Crystal; Space group; System; Functional; Remark; Result
ErNi4Au; F-43m; (110) surface, ending in half a plane of Ni over ErNi2Au; DFT-r2SCAN; -; Δz of surface Ni (positive away from the slab center) -0.19 angstrom
Cu2CdGeSeS3; Cm, monoclinic; neutral V_Cu center, Cu-rich; DFT-r2SCAN; -; unrelaxed formation energy E_f 0.71 eV
BiMg2O2(PO4); Cmcm, orthorhombic; (221) slab, top layer O, then O, from the bulk band edges; DFT-r2SCAN; -; electron affinity (EA) 2.96 eV
Cu2SiS3; Cmc2_1, orthorhombic; F_S center, at (0, 0.34, 0.84), Wyckoff 4a; DFT-HSE06; further charges may be stable; "(+/-) charge transition level above the VBM 0.63 eV; (+/-) charge transition level below the CBM 1.83 eV"